Calculated properties

Within r2SCAN+rVV10, the reaction O-H* + MoO2Cl2 → O-MoO2Cl* + HCl at a full inhibitor layer of (dimethylamino)trimethylsilane (bound by SiMe3(NMe2) + H* → SiC3H9* + C2H7N; 3.1 per nm²), less one molecule per cell, on monoclinic HfO2(-111) hydroxylated to 2.3 OH/nm² at terminal sites and 2.3 OH/nm² at bridging sites (1.31 nm² surface unit cell) (remark: the reference layer relaxed to a lower form) is found to have a transition-state Bader charge of the reacting O atom of -1.28 e, a transition-state Bader charge of the reacting H atom of 0.45 e, a transition-state Bader charge of the reacting Mo atom of 2.63 e and a transition-state Bader charge of the reacting Cl atom of -0.52 e.
Within r2SCAN+rVV10, the reaction O-[C10H23Si]* + Hf(NMe2)4 → O-Hf(NMe2)3* + [C10H23Si]NMe2 (Hf(NMe2)4 = tetrakis(dimethylamido)hafnium) at a full inhibitor layer of (dimethylamino)dimethyl(octyl)silane (bound by SiMe2(nOct)(NMe2) + H* → SiC10H23* + C2H7N; 2.8 per nm²) on amorphous SiO2 with 4.1 OH per nm² (1.45 nm² cell) (remark: one patch of a glass that a learned potential made; the slab has a lower form) is found to have a transition-state Bader charge of the reacting O atom of -1.63 e, a transition-state Bader charge of the reacting Si atom of 2.98 e, a transition-state Bader charge of the reacting Hf atom of 2.45 e and a transition-state Bader charge of the reacting N atom of -1.41 e.
The reaction Ru(chd)(CO)2* + H2 → Ru(chd)(CO)2(H2) (which leaves the surface) on amorphous Al2O3 at an OH density of 7.2 per nm² with adsorbed Ru(chd)(CO)2*, formed by loss of CO from Ru(chd)(CO)3 (1.11 nm² surface unit cell) was studied in r2SCAN+rVV10 (remark: one patch of a glass that a learned potential made; the saddle may be that of another motion; the slab has a lower form), where its transition-state Bader charge of the reacting O atom equals -1.40 e and its transition-state Bader charge of the reacting Ru atom equals 0.76 e.